an SnS-type monolayer of SiGeS2 (Si and S above, Ge and S below) (relaxed from a polar start) was studied in r2SCAN+rVV10 (remark: not checked against measurements; another form is lower than the polar one), where its shortest germanium–sulfur distance for 5-coordinate germanium equals 2.38 Å, its max. Ge-S distance (Ge CN = 5) equals 3.53 Å, its shortest silicon–sulfur distance for 3-coordinate silicon equals 2.30 Å and its max. Si-S distance (Si CN = 3) equals 2.31 Å.

Gallium-site lanthanum (La<sub>Ga</sub>) in cubic ordered Ga<sub>0.875</sub>Al<sub>0.125</sub>As (No. 216) (alloy with ordered site occupancy, 4a crystallographic site with 4 adjacent arsenic atoms, 2.46 Å away on average) was studied in DD-RSH-CAM (remark: this charge state isn't settled), where its nearest-neighbour distance d<sub>NN</sub> of La (neighbour: As), charge +1 equals 2.79 Å and its off-center displacement of La (charge state +1) equals 1.04 Å.